ZnBe3O4 (I-42m), (102) surface / r²SCAN / ionization potential 6.7 eV
α-quartz SiO2 (P3221), (01-11) surface / r²SCAN / ionization potential 8.3 eV [expt.: SiO2 (amorphous): ionisation energy 9.4 eV]